With HISS + transition-state theory with r²SCAN prefactors, we obtain for oxygen vacancy in amorphous indium–gallium–zinc oxide (In:Ga:Zn atomic ratio 2:3:1) (averaged over sites) (remark: a learned potential made the glass; not checked against measurements; leaves out hops that are too fast for the theory, which lowers the mean) a log10 of the lowest-barrier hop's rate per second (charge +2, the vacancy moves, at 400 °C) of 7.6.
Calculations on interstitial H in amorphous In-Ga-Zn oxide (In:Ga:Zn = 5:1:3) (mean over sites) with HISS + transition-state theory with r²SCAN prefactors (remark: a learned potential made the glass; not checked against measurements) yield a log10 of the lowest-barrier hop's rate per second (charge +1, the proton moves to another O, at 250 °C) of 5.9.
Calculations on Cl_i defect in amorphous In-Ga-Zn oxide, cation ratio In:Ga:Zn = 3:1:1 (averaged over sites) with DD-PBE0 + transition-state theory with r²SCAN prefactors (remark: a learned potential made the glass; not checked against measurements; a lower hop is often missed; one hop doesn't show how mobile it is) yield a log10 of the lowest-barrier hop's rate per second (charge -1, Cl moves to another place, at 100 °C) of -0.9, a log10 of the lowest-barrier hop's rate per second (charge -1, Cl moves to another place, at 250 °C) of 3.0 and a log10 of the lowest-barrier hop's rate per second (charge -1, Cl moves to another place, at 400 °C) of 5.2.
With HSE06 + transition-state theory with r²SCAN prefactors, we obtain for an O vacancy in amorphous In-Mg oxide (In:Mg = 5:1) (mean over sites) (remark: a learned potential made the glass; not checked against measurements) a log10 of the lowest-barrier hop's rate per second (charge +2, the vacancy moves, at 100 °C) of 4.7, a log10 of the lowest-barrier hop's rate per second (charge +2, the vacancy moves, at 250 °C) of 7.1 and a log10 of the lowest-barrier hop's rate per second (charge +2, the vacancy moves, at 400 °C) of 8.4.
Calculations on V_O containing one H in amorphous In_1Ga_1Mg_1O_x (averaged over sites) with HSE06 + transition-state theory with r²SCAN prefactors (remark: a learned potential made the glass; not checked against measurements) yield a log10 of the lowest-barrier hop's rate per second (charge +1, H moves among the metals, at 100 °C) of -9.5, a log10 of the lowest-barrier hop's rate per second (charge +1, H moves among the metals, at 250 °C) of -2.9 and a log10 of the lowest-barrier hop's rate per second (charge +1, H moves among the metals, at 400 °C) of 0.8.
With HSE06 + transition-state theory with r²SCAN prefactors, we obtain for interstitial hydrogen in amorphous indium niobium oxide (In:Nb = 5:1) (averaged over sites) (remark: a learned potential made the glass; not checked against measurements; in r2SCAN it would probably ionise first at some sites) a log10 of the lowest-barrier hop's rate per second (charge -1, H moves among the metals, at 100 °C) of 0.1, a log10 of the lowest-barrier hop's rate per second (charge -1, H moves among the metals, at 250 °C) of 3.8 and a log10 of the lowest-barrier hop's rate per second (charge -1, H moves among the metals, at 400 °C) of 5.8.
With HSE06 + transition-state theory with r²SCAN prefactors, we obtain for interstitial chlorine in amorphous indium zinc oxide (In:Zn = 1:5) (averaged over sites) (remark: a learned potential made the glass; not checked against measurements; a lower hop is often missed; one hop doesn't show how mobile it is) a log10 of the lowest-barrier hop's rate per second (charge -1, Cl moves to another place, at 100 °C) of -5.1, a log10 of the lowest-barrier hop's rate per second (charge -1, Cl moves to another place, at 250 °C) of 0.2 and a log10 of the lowest-barrier hop's rate per second (charge -1, Cl moves to another place, at 400 °C) of 3.1.
With HISS + transition-state theory with r²SCAN prefactors, we obtain for amorphous InGaZnO4 (quenching rate = 270 K/ps) containing one interstitial O2 molecule (averaged over sites neighbouring voids) (remark: a learned potential made the glass; not checked against measurements; it may sooner change its charge at most sites; a lower hop is often missed; one hop doesn't show how mobile it is) a log10 of the lowest-barrier hop's rate per second (charge 0, O2 moves to another place, at 100 °C) of -10.4, a log10 of the lowest-barrier hop's rate per second (charge 0, O2 moves to another place, at 250 °C) of -4.0 and a log10 of the lowest-barrier hop's rate per second (charge 0, O2 moves to another place, at 400 °C) of -0.5.
With r²SCAN + transition-state theory, we obtain for a single H trapped at an O vacancy in amorphous In–W–O with an In:W cation ratio of 5:1 (averaged over sites) (remark: a learned potential made the glass; not checked against measurements; in r2SCAN it would probably ionise first at some sites) a log10 of the lowest-barrier hop's rate per second (charge +1, H moves among the metals, at 100 °C) of -3.0, a log10 of the lowest-barrier hop's rate per second (charge +1, H moves among the metals, at 250 °C) of 1.8 and a log10 of the lowest-barrier hop's rate per second (charge +1, H moves among the metals, at 400 °C) of 4.4.
With DD-PBE0 + transition-state theory with r²SCAN prefactors, we obtain for one Cl atom replacing one O atom in amorphous Ga-Zn oxide (Ga:Zn atomic ratio 2:1) (averaged over sites) (remark: a learned potential made the glass; not checked against measurements; a lower hop is often missed; one hop doesn't show how mobile it is) a log10 of the lowest-barrier hop's rate per second (charge +1, Cl moves to another place, at 100 °C) of -11.0, a log10 of the lowest-barrier hop's rate per second (charge +1, Cl moves to another place, at 250 °C) of -4.1 and a log10 of the lowest-barrier hop's rate per second (charge +1, Cl moves to another place, at 400 °C) of -0.3.
Calculations on one F atom replacing one O atom in amorphous In-Ga oxide (In:Ga atomic ratio 1:2) (averaged over sites) with HISS + transition-state theory with r²SCAN prefactors (remark: a learned potential made the glass; not checked against measurements; a lower hop is often missed; one hop doesn't show how mobile it is) yield a log10 of the lowest-barrier hop's rate per second (charge +1, F moves to another place, at 100 °C) of -11.1, a log10 of the lowest-barrier hop's rate per second (charge +1, F moves to another place, at 250 °C) of -4.1 and a log10 of the lowest-barrier hop's rate per second (charge +1, F moves to another place, at 400 °C) of -0.2.
Calculations on interstitial O in amorphous Ga2O3 (mean over sites) with DD-PBE0 + transition-state theory with r²SCAN prefactors (remark: a learned potential made the glass; not checked against measurements; it may sooner change its charge at most sites; a lower hop is often missed) yield a log10 of the lowest-barrier hop's rate per second (charge 0, the O-O bond passes to another pair of O, at 100 °C) of -8.3, a log10 of the lowest-barrier hop's rate per second (charge 0, the O-O bond passes to another pair of O, at 250 °C) of -2.1 and a log10 of the lowest-barrier hop's rate per second (charge 0, the O-O bond passes to another pair of O, at 400 °C) of 1.3.
Calculations on O_i defect in amorphous In-Ga-Zn oxide, cation ratio In:Ga:Zn = 1:2:1 (averaged over sites) with HISS + transition-state theory with r²SCAN prefactors (remark: a learned potential made the glass; not checked against measurements; it may sooner change its charge at most sites; a lower hop is often missed) yield a log10 of the lowest-barrier hop's rate per second (charge 0, the O-O bond passes to another pair of O, at 100 °C) of -12.6, a log10 of the lowest-barrier hop's rate per second (charge 0, the O-O bond passes to another pair of O, at 250 °C) of -5.2 and a log10 of the lowest-barrier hop's rate per second (charge 0, the O-O bond passes to another pair of O, at 400 °C) of -1.2.
Calculations on fluorine substituting for oxygen in amorphous indium gallium zinc oxide (In:Ga:Zn = 1:4:1) (averaged over sites) with HSE06 + transition-state theory with r²SCAN prefactors (remark: a learned potential made the glass; not checked against measurements; a lower hop is often missed; one hop doesn't show how mobile it is) yield a log10 of the lowest-barrier hop's rate per second (charge +1, F moves to another place, at 100 °C) of -8.8, a log10 of the lowest-barrier hop's rate per second (charge +1, F moves to another place, at 250 °C) of -2.6 and a log10 of the lowest-barrier hop's rate per second (charge +1, F moves to another place, at 400 °C) of 0.8.
Calculations on H_i defect in amorphous In-Si-Zn oxide, cation ratio In:Si:Zn = 3:1:2 (averaged over sites) with HSE06 + transition-state theory with r²SCAN prefactors (remark: a learned potential made the glass; not checked against measurements) yield a log10 of the lowest-barrier hop's rate per second (charge +1, the proton moves to another O, at 100 °C) of 4.9, a log10 of the lowest-barrier hop's rate per second (charge +1, the proton moves to another O, at 250 °C) of 7.3 and a log10 of the lowest-barrier hop's rate per second (charge +1, the proton moves to another O, at 400 °C) of 8.7.
Calculations on an O vacancy holding one H in amorphous Sn-Zn oxide (Sn:Zn = 1:1) (mean over sites) with HSE06 (relaxed in HSE06) + transition-state theory with r²SCAN prefactors (remark: a learned potential made the glass; not checked against measurements; in r2SCAN it would probably ionise first at some sites) yield a log10 of the lowest-barrier hop's rate per second (charge +1, from H on metal to a hydroxyl, at 100 °C) of 1.8, a log10 of the lowest-barrier hop's rate per second (charge +1, from H on metal to a hydroxyl, at 250 °C) of 5.0 and a log10 of the lowest-barrier hop's rate per second (charge +1, from H on metal to a hydroxyl, at 400 °C) of 6.9.